We ran r2SCAN+rVV10 on Ga$_3$CuHf$_2$ [Cm] and found that its bulk modulus is 139 GPa.

When Sr3GeO5 [P4/ncc] is calculated with r²SCAN, the bulk modulus is 54 GPa.

When Hf2CS MAX phase [P63/mmc] is calculated with r²SCAN, the bulk modulus is 184 GPa.

We ran r²SCAN on full-Heusler MnCo$_2$Si and found that its bulk modulus is 238 GPa.